DFT results

We ran r2SCAN on oxygen interstitial at the WSi2(110)/Si(001) interface (1.12×10¹⁴ per cm²) (remark: another sort of site lies lower; an idealized interface; this method failed its lab check) and found that its relative energy of an interstitial in bulk silicon (main interface site as zero) is 0.68 eV, its E_rel of the interface interstitial vs. the main interface site is 0.00 eV, its E(interstitial in WSi2 bulk) − E(main interface site) is 4.49 eV and its ΔE (substituting for W in bulk WSi2, relative to the main interface site) is 3.65 eV.

We ran r2SCAN on Tl on amorphous HfO2 (remark: a learned potential made the glass; this method failed a lab check: effective work function on HfO₂) and found that its effective metal work function is 3.818 eV.

We ran r2SCAN on a ZrC/SiGe(110) Schottky junction and found that its interface energy E_int is 0.81 J/m^2.

We ran r2SCAN on NbIr on O-terminated diamond(001) and found that its interface energy E_int is -3.22 J/m^2.

We ran r2SCAN+rVV10 with HSE06 band edges on an orthorhombic LaLuO3(001)/tetragonal LaOCl(001) stack and found that its valence-band edge of the film above that of the substrate is 0.96 eV and its conduction-band edge of the film above that of the substrate is 1.91 eV.

When orthorhombic NiGe(101) covered by hexagonal TaSi2(10-11) is calculated with r2SCAN+rVV10, the interfacial work of separation is 3.13 J/m^2, the smallest cross-interface atomic separation is 2.12 Å and the ΔΦ (film relative to the substrate) is -0.12 eV.

When the BaZrxTi1−xO3 (x = 0.75)–SrxPb1−xSnO3 (x = 0.5) heterointerface grown on BaZr0.75Ti0.25O3(001) is calculated with a dielectric-dependent hybrid with spin–orbit coupling, the valence-band edge of the first layer above that of the second layer is -0.465 eV, the computed bandgap of the first layer is 4.255 eV and the computed bandgap of the second layer is 3.041 eV.

We ran r2SCAN on interfacial Y_Ti in Ti5Si3(10-11)/Si(001) (1.69×10¹⁴ per cm²) (remark: the contact is strongly strained; an idealized interface; this method failed its lab check) and found that its relative energy of an interstitial in bulk silicon (main interface site as zero) is 4.19 eV, its energy difference ΔE for Ti-site substitution in the first Ti5Si3 atomic layer, measured from the main interface site is 0.00 eV, its energy relative to the main interface site (Ti site, third atomic layer of Ti5Si3) is 0.80 eV and its ΔE (substituting for Ti in bulk Ti5Si3, relative to the main interface site) is 1.35 eV.

We ran r2SCAN+rVV10 on the Pt(111)–HfSiO4(101) (zircon structure) interface (remark: this method failed a lab check: a work of adhesion's change between two substrates) and found that its interfacial work of separation is 1.19 J/m^2, its effective work of adhesion min(W_sep, 2γ_metal) is 1.19 J/m^2 and its Young contact angle θ_Y is 116 degrees.

We ran r2SCAN+rVV10 on the Pt(111)–Si3N4(10−10) (β-silicon nitride structure) interface and found that its interfacial separation is 1.90 Å.

When a NiAs2/AlGaN2(000-1) Schottky junction is calculated with r2SCAN, the interface energy E_int is 2.04 J/m^2.

When amorphous Hf0.8Ga0.2O1.9 on an InAlAs2 substrate is calculated with r2SCAN (remark: a learned potential made the glass; this method failed its lab check), the mass density of the insulator is 8.430 g/cm³ and the ε_inf (insulator) is 4.051.

When rhombohedral CaPtF6(11-20) covered by body-centered cubic Nb(100) is calculated with r2SCAN+rVV10 (remark: this method failed a lab check: work of separation), the interfacial work of separation is 5.44 J/m^2.

We ran r2SCAN+rVV10 with HSE06 band edges on a rhombohedral RbLaS2(0001)/trigonal Si3N4(10-10) stack and found that its valence-band edge of the film above that of the substrate is -0.82 eV and its conduction-band edge of the film above that of the substrate is -3.53 eV.

We ran r2SCAN+rVV10 on P213 PtAl(110) on F-43m ZnTe(110) and found that its smallest cross-interface atomic separation is 2.48 Å and its interface dipole (ID) is 0.39 eV.

We ran dielectric-dependent PBE0 on amorphous Be0.9Zr0.1O1.1 on a GaN substrate (remark: a learned potential made the glass) and found that its computed band-gap energy of the gate insulator is 7.608 eV.